Computed values

With r2SCAN+rVV10, we obtain for HgZnSe$_{2}$ [I$\bar{4}$2d] a compression modulus of 60 GPa.
Calculations on Sc4C3 [I-43d] (carriers: electrons) with full matrix elements in PBEsol, on HSE06's bands yield an electron mobility μ$_{e}$ (full matrix elements) of 250 cm2/V·s.